According to r2SCAN meta-GGA, Pb substituting for Al in Mo3Co3Al2 [R32] (1 in 8) has a density of states within about 0.4 eV of the Fermi level of 0.879 states/eV per atom.
At the rVV10 level, Hf2Zr5MoC4N4 [Cm] (far pair) shows a density of states within about 0.4 eV of the Fermi level of 0.286 states/eV per atom.
According to HSE06+D3(BJ), tantalum incorporated on the tungsten sublattice (Ta_W) (site 2 of 3) in ReW₃S₂Se₆ [Pm] (1 in 6) has a density of states within about 0.4 eV of the Fermi level of 0.172 states/eV per atom.
At the DFT-LDA level, Ta4VPd [Amm2] shows a density of states within about 0.4 eV of the Fermi level of 0.955 states/eV per atom.
At the DFT (PBEsol) level, a $\mathrm{Al_{Ni}}$ center in Ni$_{3}$N (nickel nitride) [P6$_{3}$22] (1 out of 18) shows a density of states within about 0.4 eV of the Fermi level of 0.585 states/eV per atom.
According to DFT (PBEsol), Cr$_{23}$C$_{6}$ [Fm$\bar{3}$m] has a density of states within about 0.4 eV of the Fermi level of 0.836 states/eV per atom.
At the HSE06 hybrid DFT level, a neutral $\mathrm{Va_{Ge}}$ center in V$_{7}$Ge [I4/mmm] (calculated in a cell of 32 atoms) shows a density of states within about 0.4 eV of the Fermi level of 0.855 states/eV per atom.
At the OFR2 level, B substituting for Te (3-fold site) in In3Te4 [R-3m] (1 in 16) (remark: doubtful) shows a density of states within about 0.4 eV of the Fermi level of 0.235 states/eV per atom.
According to AM05, MgPd2Ga [P63/mmc] has a density of states within about 0.4 eV of the Fermi level of 0.389 states/eV per atom.
According to r²SCAN+SOC, a neutral $\mathrm{Vac_{Bi}}$ center (site 1 of 2) in Y$_{4}$GeBi$_{2}$Te [P2/m] (calculated in a cell of 32 atoms) has a density of states within about 0.4 eV of the Fermi level of 0.257 states/eV per atom.
According to HISS, a $\mathrm{As_{Si}}$ center in SrIrSi [P2$_{1}$3] (1 out of 8) has a density of states within about 0.4 eV of the Fermi level of 0.455 states/eV per atom.
At the DFT (PBEsol) level, a neutral Cu vacancy in MnNiCu2 [P4/mmm] (32-atom cell) shows a density of states within about 0.4 eV of the Fermi level of 0.489 states/eV per atom, a spin polarisation near the Fermi level of -34.11 %, a net spin moment of the cell of 36.51 μB and a largest spin moment on one atom of 3.646 μB.
According to r2SCAN meta-GGA, LaW$_{8}$C$_{9}$ [R3m] (close dopant pair) has a density of states within about 0.4 eV of the Fermi level of 0.286 states/eV per atom and an interaction energy of the pair (negative for attraction) of -3.444 eV.
At the HSE06 hybrid DFT level, a $\mathrm{Au_{Pd}}$ center in NbRh$_{2}$Pd [P4/mmm] (1 out of 8) shows a density of states within about 0.4 eV of the Fermi level of 0.482 states/eV per atom.
At the vdW-DF3-opt1 level, a neutral $\mathrm{H_{i}}$ center in AuZn [P2$_{1}$3] (calculated in a cell of 32 atoms) shows a density of states within about 0.4 eV of the Fermi level of 0.208 states/eV per atom.
According to DFT (PBEsol), Zr$_{2}$TiNb$_{2}$N$_{5}$ [I4mm] has a density of states within about 0.4 eV of the Fermi level of 0.413 states/eV per atom.
According to r2SCAN meta-GGA, a neutral $\mathrm{O_{i}}$ center in Ti$_{3}$Sb [I4/mmm] (calculated in a cell of 36 atoms) has a density of states within about 0.4 eV of the Fermi level of 0.957 states/eV per atom, a spin polarisation near the Fermi level of 6.13 %, a net spin moment of the cell of 7.532 μB and a largest spin moment on one atom of 0.807 μB.
According to DFT (PBEsol), Sc$_{8}$MnFeCu$_{6}$ [Fmmm] has a density of states within about 0.4 eV of the Fermi level of 0.919 states/eV per atom, a spin polarisation near the Fermi level of -9.80 %, a largest spin moment on one atom of 0.453 μB and an energy of mixing from Sc4FeCu3 and Sc4MnCu3 in the Pmmm structure of 1.803 meV/atom.
According to r²SCAN+rVV10, a $\mathrm{Fe_{Al}}$ center (next to 6 Al and 8 Ru) in Ru$_{2}$Al$_{3}$ [I4/mmm] (1 out of 15) has a density of states within about 0.4 eV of the Fermi level of 0.307 states/eV per atom, a spin polarisation near the Fermi level of 0.94 %, a net spin moment of the cell of 3.135 μB and a largest spin moment on one atom of 3.157 μB.
According to DFT (PBEsol), NbMoCo$_{4}$ [R$\bar{3}$m] has a density of states within about 0.4 eV of the Fermi level of 1.496 states/eV per atom, a spin polarisation near the Fermi level of -8.65 % and a largest spin moment on one atom of 0.538 μB.
At the SCAN+rVV10 level, Pt2In3 [P-3m1] shows a density of states within about 0.4 eV of the Fermi level of 0.221 states/eV per atom.
According to r2SCAN meta-GGA, a $\mathrm{Zr_{Ti}}$ center in AgMnTiS$_{4}$ [Imma] (1 out of 4) has a density of states within about 0.4 eV of the Fermi level of 0.316 states/eV per atom, a net spin moment of the cell of 0.000 μB and a largest spin moment on one atom of 3.595 μB.
According to DFT-LDA, Rh3Pt4 [Fmmm] has a density of states within about 0.4 eV of the Fermi level of 1.534 states/eV per atom.
At the r2SCAN meta-GGA level, a neutral $\mathrm{Al_{Mg}}$ center in CaMgAl$_{4}$ [F$\bar{4}$3m] (calculated in a cell of 48 atoms) (remark: doubtful) shows a density of states within about 0.4 eV of the Fermi level of 0.506 states/eV per atom.
According to DFT-LDA, a $\mathrm{Sn_{Mn}}$ center in Ge$_{2}$MnTe$_{4}$ [R$\bar{3}$m] (1 out of 4) has a density of states within about 0.4 eV of the Fermi level of 0.400 states/eV per atom, a spin polarisation near the Fermi level of 27.30 %, a net spin moment of the cell of 9.789 μB and a largest spin moment on one atom of 3.915 μB.
At the SOGGA level, a $\mathrm{Sc_{Mo}}$ center in TaMoSi$_{2}$C$_{4}$ [P3m1] (1 out of 4) shows a density of states within about 0.4 eV of the Fermi level of 0.356 states/eV per atom.
At the r2SCAN meta-GGA level, a $\mathrm{As_{P}}$ center (3-fold site) in Yb$_{2}$Ni$_{12}$P$_{7}$ [P$\bar{6}$] (1 out of 14) (remark: doubtful: the average over energy may be far from the value at the Fermi level itself, and can even change the other way) shows a density of states within about 0.4 eV of the Fermi level of 1.153 states/eV per atom.
At the r²SCAN+rVV10 level, a $\mathrm{Sn_{Ga}}$ center (site 2 of 2) in Sr$_{5}$Ga$_{2}$Bi [I4/mcm] (dopant: Sn, 12.5%) shows a density of states within about 0.4 eV of the Fermi level of 0.750 states/eV per atom.
According to r2SCAN meta-GGA, a neutral In-on-Al antisite in In2AlPAs2 [P-3m1] (24-atom cell) has a density of states within about 0.4 eV of the Fermi level of 0.408 states/eV per atom.
According to DFT (PBEsol), Fe$_{3}$Pd$_{5}$ [Cmmm] has a density of states within about 0.4 eV of the Fermi level of 0.854 states/eV per atom, a spin polarisation near the Fermi level of -57.87 % and a largest spin moment on one atom of 3.130 μB.
At the HSE06 hybrid DFT level, Nb substituting for Ti in Ti2W [P-3m1] (1 in 36) (remark: doubtful: the cells may differ in a second way, such as a distortion that only some of them made, so their differences needn't come from the stated change) shows a density of states within about 0.4 eV of the Fermi level of 0.951 states/eV per atom.
According to HSE12s, Ti$_{2}$AgAl$_{3}$ [P3m1] has a density of states within about 0.4 eV of the Fermi level of 0.479 states/eV per atom.